DFT results

When the (100) surface of half-Heusler YPdSb (space group F-43m) (ending in Pd over YSb, from the bulk band edges) is calculated with DFT (r2SCAN), the CBM depth below vacuum is 3.40 eV.

We ran hybrid DFT (HSE06) on a (1 1 0)-oriented surface of olivine-type magnesium thioaluminate (terminated by AlS4 over Mg, from the bulk band edges) and found that its CBM depth below vacuum is 3.81 eV.

We ran hybrid DFT (HSE06) on a (1 0 -1)-oriented surface of BaAuSbTe3 (space group P21/m) (terminated by Ba over Te, from the bulk band edges) and found that its CBM depth below vacuum is 2.40 eV.

We ran r2SCAN+rVV10 on a (0 1 2)-oriented surface of ordered GeSe0.5S0.5 (space group Pmc21) (terminated by S over Se and Ge, from the bulk band edges) and found that its CBM depth below vacuum is 4.27 eV.

When a (1 0 1)-oriented surface of AgCuIn2Te4 (space group I-4) (terminated by Te over In and Te, from the bulk band edges) is calculated with r2SCAN+rVV10, the CBM depth below vacuum is 4.58 eV.

We ran hybrid DFT (HSE06) on a (1 0 0)-oriented surface of cesium tetrabromoaluminate (CsAlBr4) (space group Pnma) (terminated by Br over Cs, from the bulk band edges) and found that its CBM depth below vacuum is 1.56 eV.

When the (100) surface of GdTa3O9 (space group C2/m) (ending in 2 Ta over O, from the bulk band edges) is calculated with DFT (r2SCAN), the CBM depth below vacuum is 3.55 eV.

When the (001) surface of La3Y13O24 (space group C2) (ending in YO2 over Y2O, YO2 and O, from the bulk band edges) is calculated with hybrid DFT (HSE06), the CBM depth below vacuum is 0.59 eV.

We ran hybrid DFT (HSE06) on a (1 0 0)-oriented surface of C6H7BrN2O3Pb (space group P21/c) (terminated by Br over H, from the bulk band edges) and found that its CBM depth below vacuum is 3.78 eV.

We ran DFT (r2SCAN) on a (1 0 0)-oriented surface of calcium metaniobate (CaNb2O6) (space group Pbcn) (terminated by a half layer of Ca over O, from the bulk band edges) and found that its CBM depth below vacuum is -0.26 eV.

We ran DFT (r2SCAN) on a (1 0 0)-oriented surface of MgZn2F6 (space group P42/mnm) (terminated by 3 F over MgZn2, from the bulk band edges) and found that its CBM depth below vacuum is 4.17 eV.

We ran DFT (r2SCAN) on the (120) surface of Cu5O4(PO4)2 (space group P-1) (ending in half a plane of O over O, half a plane of O and CuO2P, from the bulk band edges) and found that its CBM depth below vacuum is 7.04 eV.